| crystal | case | method | remark | log10 of the reaction probability per collision from the gas (300 °C, if the layer doesn't block it) |
|---|---|---|---|---|
| the reaction Rh(EtCp)(chd)* → Rh(cyclo[C(CHCH3)CHCHCHCH])(chd)* + H* on Rh(111) precovered with 7.6 CO per nm² | 1.57 nm² cell, chd: 1,3-cyclohexadiene | harmonic transition-state theory on r2SCAN+rVV10//rev-vdW-DF2 | the same calculation in rev-vdW-DF2 missed its lab check on clean surfaces' barriers; any barrier to entering the layer is left out; the slab's lower magnetic state isn't used; may be too fast, as any rise to the separated fragments isn't counted | 0.0 |
| bond cleavage in CH₃CH(CH₃)OH* to yield CH₃C(CH₃)OH* and H* on Ru(0001) with an acetylacetonate adlayer of 2.5 ligands nm⁻² | 1.59 nm² cell, acac: acetylacetonate | harmonic transition-state theory on RPBE//rev-vdW-DF2 | the barrier may be too high, as the path starts above the reactants' lowest state; may be too fast, as any rise to the separated fragments isn't counted | -16.5 |
| bond-breaking step H₂O₂* → OOH* + hydrogen adatom on iridium (111) with a preadsorbed CO density of 7.8 nm⁻² | cell cross-section 1.03 nm^2 | harmonic transition-state theory on optB88-vdW//rev-vdW-DF2 | the same calculation in rev-vdW-DF2 missed its lab check on clean surfaces' barriers; the layer rearranges into a higher form than its reference, and a lower one may exist; any barrier to entering the layer is left out | -3.5 |
| CH₃CH₂OH(ads) → CH₃CHOH(ads) + H(ads) on Mo(110) at an O precoverage of 10.7 nm⁻² | cell cross-section 1.12 nm^2 | harmonic transition-state theory on rev-vdW-DF2 | this method missed its lab check on clean surfaces' barriers; the layer has a lower arrangement that the search missed; any barrier to entering the layer is left out | -4.6 |